{"compound": "Pb4Te2Br3Cl", "space_group": "#8", "method": "DFT (LDA)", "remark": "doubtful: it includes the strain energy of another functional's geometry", "enthalpy of mixing ΔH_mix from the R-3m end members Pb2TeBr2 and Pb2TeCl2 [meV/atom]": 1.123}
{"compound": "Pb4Te2BrCl3", "space_group": "#8", "method": "DFT-HSE06", "remark": "doubtful: it includes the strain energy of another functional's geometry", "enthalpy of mixing ΔH_mix from the R-3m end members Pb2TeBr2 and Pb2TeCl2 [meV/atom]": 0.130}
{"compound": "Pb2TeBrCl", "space_group": "#12", "method": "DFT-HSE06", "remark": "doubtful: it includes the strain energy of another functional's geometry", "enthalpy of mixing ΔH_mix from the R-3m end members Pb2TeBr2 and Pb2TeCl2 [meV/atom]": -0.038}